First-principles data

Within r2SCAN+rVV10, As$_{2}$Te$_{3}$ [R-3c, no. 167] is found to have a N(E) within ~0.2 eV of E$_{F}$ of 0.122 states/eV per atom. BaMnS$_{2}$O$_{8}$ [R-3, no. 148] was studied in HSE06, where its calculated energy gap equals 6.3 eV. BaSrScNbO$_{6}$ [R3, no. 146] was studied in HSE06, where its calculated energy gap equals 4.5 eV. Within RPA@r2SCAN, CoAs2O6 [P-31m] is found to have a ΔH$_{f}$ of -1.4 eV atom⁻¹. Within PBEsol, Y$_{4}$P$_{3}$Bi [Cmmm, no. 65] is found to have a ΔH$_{f}$ of -1.5 eV atom⁻¹. Ir$_{5}$Pd [P4/mmm, no. 123] (using the Pt$_{5}$Pd cell parameters) was studied in HISS, where its N(E) within ~0.2 eV of E$_{F}$ equals 0.711 states/eV per atom. Within vdW-DF-cx, NbSn2S3Te2Se [Cm] is found to have a N(E) within ~0.2 eV of E$_{F}$ of 0.357 states/eV per atom. Within PBEsol, MnAu$_{2}$Al [Pmmm, no. 47] is found to have a ΔH$_{f}$ of -0.2 eV atom⁻¹. Mn$_{3}$N [P6$_{3}$22, no. 182] (biaxial ε$_{∥}$ = -1.6%, (10-10) plane) was studied in SevenNet-l3i5 (machine-learned potential), where its atomic volume equals 10 Å3/atom. La$_{2}$Ti$_{2}$O$_{5}$Se$_{2}$ [I4/mmm, no. 139] was studied in B3PW91, where its calculated energy gap equals 1.7 eV. Within r2SCAN, Mn$_{3}$Pt$_{4}$Ni [Cmmm, no. 65] (+3.6% axial strain along [100] at fixed cross-section) is found to have a N(E) within ~0.4 eV of E$_{F}$ of 0.568 states/eV per atom and a largest atomic spin magnetic moment of 3.968 Bohr magnetons. Within DD-r2SCANH, CdSn$_{2}$O$_{2}$Br$_{2}$ [C2/m, no. 12] is found to have a calculated minimum direct energy gap of 3.384 eV.